Formula & System & Theory & Remark & Result \\
\hline
reaction Ru(CH2CHCHCH2)(PhEt)* → Ru(cyclo[C(CH2CH2)CHCHCHCHCH])(CH2CHCHCH2)* + H* on Ru(10-15) precovered with 5.9 NH per nm² & 1.69 nm² cell, PhEt: ethylbenzene & harmonic transition-state theory on rev-vdW-DF2 & this method missed its lab check on clean surfaces' barriers; the layer rearranges into a higher form than its reference, and a lower one may exist; the barrier may be far too high, as the path may not begin at the reactant's lowest pose; the search may have missed a lower arrangement of the layer; may be too fast, as any rise to the separated fragments isn't counted & lg(k$_{fwd}$/s⁻¹) at 200 °C 3.3; lg(k$_{fwd}$/s⁻¹) at 300 °C 4.8; lg(k$_{fwd}$/s⁻¹) at 400 °C 5.9 \\
reaction Al(CH3)(Cp)* → Al(CH3)* + (Cp)* on Al-terminated Ni2Al3(10-11) & - & harmonic transition-state theory on rev-vdW-DF2 & this method missed its lab check on barriers & lg(k$_{fwd}$/s⁻¹) at 200 °C 11.2; lg(k$_{fwd}$/s⁻¹) at 300 °C 11.6; lg(k$_{fwd}$/s⁻¹) at 400 °C 11.8; log10 of the site-normalized backward rate constant in s⁻¹ at unit coverages, 300 °C 2.7 \\